Computed values

formula, symmetry, measured, functional, longitudinal sound speed of a polycrystal [km/s], shear sound speed of a polycrystal [km/s], Debye temperature from the elastic constants [K]
LaBi2O4Cl, P4/mmm, -, "r2SCAN+rVV10, from the elastic constants", 3.98, 2.13, 259
rhombohedral CdAlSbTe, "R3m, #160", -, "r2SCAN+rVV10, from the elastic constants", 3.90, 2.09, 217
elpasolite-type K2NaGaF6, "Fm-3m, #225", -, "r2SCAN, from the elastic constants", 5.25, 3.02, 414
double perovskite Ba2ScTaO6, Fm-3m, -, "r2SCAN, from the elastic constants", 6.51, 3.81, 522
alpha-PbO2-type GeO2, -, "GeO2 (amorphous): longitudinal speed of sound 3.61 km/s (290 K); GeO2 (rutile, P42/mnm): transverse speed of sound 4.9 km/s (298 K), Debye temperature 773.3 K (293 K, from elastic constants, Hill average of single-crystal elastic constants, ultrasonic pulse)", "r2SCAN, from the elastic constants", 8.53, 4.84, 764
hexagonal BaAl12O19, "P6_3mc, #186", -, "r2SCAN, from the elastic constants", 9.43, 5.49, 857
cubic spinel CdIn2O4, -, -, "r2SCAN, from the elastic constants", 5.52, 2.62, 363
monoclinic BaBS3, "P2_1/c, #14", -, "r2SCAN, from the elastic constants", 3.36, 1.64, 170
Ag2CdGeTe2S2, C2, -, "r2SCAN, from the elastic constants", 3.49, 1.65, 182
trigonal Zn2SeS, "P3m1, #156", -, "r2SCAN+rVV10, from the elastic constants", 4.90, 2.56, 309
monoclinic Sn2Te5, "C2/m, #12", -, "r2SCAN, from the elastic constants", 2.20, 1.28, 121
monoclinic Sc2GeTe4, "C2/m, #12", -, "r2SCAN+rVV10, from the elastic constants", 3.75, 2.15, 230
LaCuOS, P4/nmm, -, "r2SCAN, from the elastic constants", 4.90, 2.65, 340
hexagonal La2Si3O9, "P6_3/m, #176", -, "r2SCAN, from the elastic constants", 4.96, 2.77, 376
carlfriesite (CaTe3O8), -, -, "r2SCAN, from the elastic constants", 4.73, 2.85, 384
triclinic LiGaMo2O8, "P-1, #2", -, "r2SCAN, from the elastic constants", 4.94, 2.74, 376